surface-hydroxylated m-HfO2(-111) (2.3 OH_t and 2.3 OH_br per nm²), C atom (bonded to 3 H and C) of intact adsorbed HNEtMe, θ = 0.76 nm⁻² by r2SCAN ΔSCF on r2SCAN+rVV10 geometries (remark: not checked against measurements) -> core-level C 1s binding-energy shift (relative to C bonded to 3 H and C in gaseous HNEtMe) -0.63 eV, initial-state part of the C 1s shift (relative to C bonded to 3 H and C in gaseous HNEtMe) 0.50 eV, final-state (screening) part of the C 1s shift (relative to C bonded to 3 H and C in gaseous HNEtMe) -1.13 eV
α-cristobalite SiO2(101) with 4.9 single silanols per nm², C atom (in C9H21O3Ti; bonded to H, O and 2 C; one of 3 alike) of the adsorbed product of the step O-SiMe3* + Ti(OiPr)4 → O-Ti(OiPr)3* + SiMe3(OiPr) (earlier: SiMe3(NMe2) binds at O-H and loses NMe2 as HNMe2), coverage 0.61 per nm² by HSE06 ΔSCF on r2SCAN+rVV10 geometries (remark: not checked against measurements; the product may have lower forms) -> core-level C 1s binding-energy shift (relative to C bonded to H, O and 2 C in gaseous Ti(OiPr)4) 0.40 eV
β-Si3N4(0001) with 6.0 NH2 and 6.0 NH per nm², C atom (in a molecule with no bond to the surface; bonded to 2 H, N and C; one of 4 alike) of intact adsorbed Zr(NEtMe)4, coverage 0.67 per nm² by HSE06 ΔSCF on r2SCAN+rVV10 geometries (remark: not checked against measurements) -> ΔE_B C 1s (ref. C bonded to 2 H, N and C in gaseous TEMAZ) -0.59 eV